DFT results

| formula | symmetry | system | functional | theoretical minimum direct energy gap [eV] |
|---|---|---|---|---|
| monoclinic SnGeO₄ | P2₁/c | +1% biaxial strain in the (001) plane | LDA | 0.535 |
| PbFe2ZrO6 | R3 | - | PBE | 0.916 |